Computed values

## TaNbN [P3m1], W substituting for Ta, 1 in 9
r2SCAN results
average DOS within approximately ±0.4 eV of the Fermi level: 0.424 states/eV per atom

## rhombohedral Pd-Ni compound PdNi [R3̄m]
SCAN results
average DOS within approximately ±0.4 eV of the Fermi level: 0.495 states/eV per atom
spin polarization near the Fermi level: -30.59 %
maximum spin magnetic moment on a single atom: 1.039 μB

## orthorhombic RuB₂ (ruthenium diboride) [Pmmn], iron dopant on a ruthenium site (Fe_Ru), 1-in-8 replacement
PBEsol results
average DOS within approximately ±0.4 eV of the Fermi level: 0.280 states/eV per atom

## L11 NiCu, neutral nickel vacancy (V_Ni), 32-atom simulation cell
PBEsol results
remark: doubtful
average DOS within approximately ±0.4 eV of the Fermi level: 0.925 states/eV per atom